Calculated properties

Formula & Case & Method & Remark & XPS chemical shift of Al 2p3/2 from the substrate component [eV] \\
\hline
a-Al2O3 (7.2 F/nm²) & surface Al atom (bonded to F and 3 O, and to C of the adsorbate; 1.4 Å below the adsorbate-free surface's top heavy atom) beside intact adsorbed GaEt3, surface concentration Γ = 0.90 nm⁻² & PBEsol ΔSCF on r2SCAN+rVV10 geometries & its lab check passed, but had no case like this; one small patch, and a learned potential made the glass; the surface is metastable, as it has a lower form; a bond of the surface opens & 0.44 \\
clean AlN(10-10) surface & surface Al atom (bonded to 3 N, and to F of the adsorbate; 0.1 Å above the adsorbate-free surface's top heavy atom; one of 3 alike) beside reacted hexafluorobutadiene (split into 3 × F (on Al) and C4F3 (on Al and N)), surface concentration Γ = 1.08 nm⁻² & PBEsol ΔSCF on r2SCAN+rVV10 geometries & its lab check passed, but had no case like this; other products may be lower & 0.50 \\